DFT results

Task: estimate the r2SCAN result for Mn2OSe (I-42d) (remark: not the ground state; doubtful: the gap is so narrow that the bands may be inverted).
Answer: mean electron effective mass 0.06 electron masses

Task: estimate the HSE06 result for MgCu2SiSeTe3 (Cm).
Answer: mean electron effective mass 0.17 electron masses

Q: What does LDA give for CuAl2AsS2 (I-4m2)?
A: The mean electron effective mass is 0.30 electron masses.

Q: What does LDA give for PdGeS2Se (C2/m)?
A: The mean electron effective mass is 0.36 electron masses.